First-principles data

CH4N3Rb in Pnma was studied in r2SCAN+rVV10, where its hole effective mass along the a axis equals 1.4 m_e, its hole mass parallel to the c-axis equals 2.7 m_e and its hole effective mass along [010] equals 5.6 m_e. Ca2US4 in Pbam was studied in r2SCAN, where its hole mass parallel to the c-axis equals 1.2 m_e and its hole effective mass along the a axis equals 8.0 m_e. MnSb2H4F16 in P-1 was studied in r2SCAN+U+rVV10, where its effective hole mass along a direction tilted 2° from the normal to the b–c plane equals 42 m_e and its mh* (2° from b) equals 45 m_e. Within r2SCAN+rVV10, AgTcCl5 in P-1 is found to have a hole mass 2° off [1−1−1] of 1.4 m_e, a hole mass 21° off [1−11] of 4.2 m_e and a hole mass 26° off [110] of 26 m_e. Within r2SCAN+U, Rb2UCl4F2 in C2/m is found to have a hole effective mass along [010] of 5.7 m_e, an effective mass of holes at 4° to the c-axis of 21 m_e and an effective hole mass along a direction tilted 4° from the normal to the b–c plane of 31 m_e. Na5MnI8 in Cmmm was studied in r2SCAN+U+rVV10, where its hole effective mass along [010] equals 3.6 m_e, its hole effective mass along the a axis equals 11 m_e and its hole mass parallel to the c-axis equals 31 m_e. RbGdMnTe3 in Cmcm was studied in r2SCAN+rVV10, where its hole effective mass along the a axis equals 0.87 m_e, its hole effective mass along [010] equals 1.2 m_e and its hole mass parallel to the c-axis equals 4.0 m_e. Rb3AlS3 in C2/m was studied in r2SCAN+rVV10, where its effective hole mass along a direction tilted 3° from the normal to the b–c plane equals 5.8 m_e, its hole effective mass along [010] equals 6.0 m_e and its effective mass of holes at 3° to the c-axis equals 10 m_e.